compound, case, functional, remark, result
Ga vacancy near the pseudomorphic Al₀.₅Ga₀.₅N/GaN(0001) interface, "d = 1.0 Å into Al₀.₅Ga₀.₅N from interface 2, (0001̄) N-face of GaN abutting Al₀.₅Ga₀.₅N, NN: 4 N", HSE06 hybrid DFT, one site in one model; the defect moves or rebonds away from this site, "total spin magnetisation in charge state +4 1 μ_B; d_min(N–N) across the vacancy, q = +4 1.25 Å; largest Hirshfeld atomic magnetic moment, on N, in charge state +4 0.75 μ_B"
a-InZnO (In:Zn = 1:5), "O atom (bonded to 4 Zn; 3.90 Å from the defect) at an O vacancy (charge 0; the missing O was bonded to 1 In and 3 Zn; nearest metals Zn at 1.6 Å, Zn at 2.1 Å, Zn at 2.3 Å, In at 2.6 Å and Zn at 3.3 Å)", LAK on r2SCAN geometries, such values missed their lab check; a learned potential made the glass, ¹⁷O quadrupolar coupling constant C_Q 1.22 MHz